DFT results

We ran HISS on O_i at the a-SiO2/a-InGaZnO4 interface (model no. 2) (5.1 Å into the amorphous SiO2 from interface 1, bonded to 2 Si at charge 0) (remark: one site in one model; shallow levels aren't counted; the defect moves or rebonds away from this site) and found that its lowest-formation-energy charge state across the whole amorphous InGaZnO4 band gap is 0.00 e.